{"formula": "Cu₃Ni", "sg": "P6̄m2, #187", "xc": "PBEsol", "B0 [GPa]": 181}
{"formula": "half-Heusler YPdBi", "xc": "PBEsol", "vL (polycrystal) [km s⁻¹]": 3.946, "S-wave velocity of the polycrystalline material [km s⁻¹]": 2.127, "Debye temperature from elastic constants [K]": 244.2}
{"formula": "Ir2GeSi", "sg": "Fm-3m", "xc": "PBEsol", "⟨vF⟩ [10⁵ m/s]": 3.254, "spin polarization around the Fermi energy [%]": -6.82, "maximum site-projected spin moment [Bohr magnetons]": 0.137, "intraband plasma frequency ωp (isotropic average) [eV]": 6.877, "direction-averaged ρλ [10⁻¹⁶ Ω m²]": 6.074}
{"formula": "ordered In₀.₅Ga₀.₅N", "sg": "R3m, #160", "xc": "PBEsol", "GH [GPa]": 70.02, "E_Hill [GPa]": 182.6, "c11 [GPa]": 262.2, "c12 [GPa]": 100.6, "c13 [GPa]": 88.49}